Calculated properties

Q: What does r2SCAN give for the (10-14) surface of AgNi(SO4)2 (R-3) (ending in O over O and O)?
A: The calculated surface bandgap E_g is 0.19 eV.

Q: What does r2SCAN give for the (121) surface of Mg2GeS4 (Pnma) (ending in S over 2 S)?
A: The calculated surface bandgap E_g is 2.28 eV.